Within rev-vdW-DF2, the band of the symmetric C-H stretch of CH2 bonded to C and Zn (one mode per cell) at the reacting site before the step ZnEt* → Zn* + Et* (earlier: ZnEt2 dissociates at its bond to Et) on clean Ru(0001) (in-plane cell area of 1.0 nm²) (remark: such values missed their lab check in r2SCAN+rVV10) is found to have a harmonic normal-mode frequency of 2934 cm⁻¹.

Within RPBE, the oxygen-hydrogen pair (O$_{Se}$–H$_{i}$) in 2H-WSe$_{2}$ [P6$_{3}$/mmc] (2H polytype, at the measured lattice, charge 0, C3v symmetry, local vibrational mode: the highest of 4, mainly a stretch of O-H) is found to have an ω$_{harm}$ (72-site cell, 1 k-point) of 3132 cm⁻¹.

The band of the torsion of OH bonded to Si (one mode per cell) at the reacting site before the step O-H* + O-MoO2Cl* → (O)2MoO2* + HCl (earlier: MoO2Cl2 binds at O-H and loses Cl as HCl) on Si(100)-(2×1), with one OH and one H on each dimer, and every OH on the same side of the row (1.2 nm² cell) was studied in r2SCAN+rVV10, where its harmonic normal-mode frequency equals 546 cm⁻¹ and its harmonic freq. (deuterated, H → D) equals 395 cm⁻¹.

Within r2SCAN meta-GGA, B on Si's site next to Sb on Si's site in zinc-blende SiGe [F-43m] (an ordered alloy, charge 0, Cs symmetry, local vibrational mode: the 3rd highest of 3) is found to have a mode frequency (harmonic) of 541 cm⁻¹, an ω$_{harm}$ (64-site cell, 1 k-point) of 529 cm⁻¹ and a harmonic wavenumber ν̃ after ¹¹B → ¹⁰B isotope substitution of the defect boron atom of 566 cm⁻¹.

Within r2SCAN+rVV10, a gain peak (mostly the bend of OH bonded to Hf and Si) in the infrared difference spectrum (after less before, reacting groups only, field normal to the surface, 20 cm-1 line width) of the step O-HfI3* + H → O-HfI2* + HI (earlier: HfI4 binds at O-H and loses I as HI) on hydroxylated (101) face of α-cristobalite SiO$_{2}$ with 4.9 OH nm⁻² present as single silanols (in-plane cell area of 1.6 nm²) (remark: such values missed their lab check in r2SCAN+rVV10; the product may have lower forms) is found to have a harmonic normal-mode frequency of 1125 cm⁻¹.

Within GGA-PBEsol, the band of the Hf-Cl stretch of Cl bonded to Hf (the lower in wavenumber of 2 such; one mode per cell) at the reacting site before the step O-H* + O-HfCl3* → (O)2HfCl2* + HCl (earlier: HfCl4 binds at O-H and loses Cl as HCl) on InGaZnO$_{4}$ (amorphous, surface OH: 6.9 nm⁻²) (in-plane cell area of 1.2 nm²) (remark: such values missed their lab check in r2SCAN+rVV10; one small patch, and a learned potential made the glass; less sure, as it couples to atoms that were held) is found to have a harmonic normal-mode frequency of 304 cm⁻¹.

Within r2SCAN+rVV10, a gain peak (mostly the antisymmetric deformation of CH3 bonded to N; the higher in wavenumber of 2 such) in the infrared difference spectrum (after less before, reacting groups only, field normal to the surface, 20 cm-1 line width) of the step Hf(NMe2)4 → Hf(NMe2)3* + NMe2* on bare GaN(10-10) (1.0 nm² cell) (remark: the product may have lower forms) is found to have a harmonic normal-mode frequency of 1509 cm⁻¹.

The nitrogen-oxygen pair (N$_{Ge}$–O$_{i}$) in Ge (at the measured lattice, charge +1, Cs symmetry, local vibrational mode: the 2nd highest of 5) was studied in r2SCAN meta-GGA, where its mode frequency (harmonic) equals 524 cm⁻¹, its ω$_{harm}$ (64-site cell, 1 k-point) equals 522 cm⁻¹, its ¹⁸O-labelled mode wavenumber in the harmonic approximation (label replacing the ¹⁶O of the defect) equals 522 cm⁻¹ and its harmonic wavenumber after ¹⁴N → ¹⁵N isotopic substitution at the defect N atom equals 509 cm⁻¹.

The band of the up-and-down vibration of H bonded to three Mo (mixed with the in-plane vibration of H bonded to three Mo; one mode per cell) at the reacting site before the step SiH3* → SiH2* + H* (earlier: SiH4 dissociates at its bond to H) on bare Mo(110) (1.1 nm² cell) was studied in r2SCAN+rVV10 (remark: such values missed their lab check in r2SCAN+rVV10), where its harmonic normal-mode frequency equals 1227 cm⁻¹ and its harmonic freq. (deuterated, H → D) equals 871 cm⁻¹.

The band of the bend of OH bonded to Hf (one mode per cell) at the reacting site after the step O-H* + RuCp2 → O-Ru(C5H5)* + CpH on hydroxylated m-HfO$_{2}$(-111) (2.3 terminal OH and 2.3 μ-OH per nm²) (in-plane cell area of 1.3 nm²) was studied in r2SCAN+rVV10 (remark: such values missed their lab check in r2SCAN+rVV10; the product may have lower forms), where its harmonic normal-mode frequency equals 723 cm⁻¹.

The band of the twist of CH2 bonded to two C (the higher in wavenumber of 2 such; one mode per cell) at the reacting site after the step Ru(chd)(CO)3 → Ru(chd)(CO)2* + CO (chd = 1,3-cyclohexadiene) on β-Si$_{3}$N$_{4}$(0001) with 6.0 NH$_{2}$/nm² and 6.0 NH/nm² (in-plane cell area of 1.5 nm²) was studied in r2SCAN+rVV10 (remark: such values missed their lab check in r2SCAN+rVV10; the product may have lower forms), where its harmonic normal-mode frequency equals 1254 cm⁻¹.

The band of the antisymmetric deformation of CH3 bonded to Si (6 modes per cell) at the reacting site after the step SiHMe3 → SiMe3* + H* on clean Ir(111) (in-plane cell area of 1.0 nm²) was studied in GGA-PBEsol (remark: such values missed their lab check in r2SCAN+rVV10; the product may have lower forms), where its intensity-weighted mean harmonic frequency equals 1360 cm⁻¹.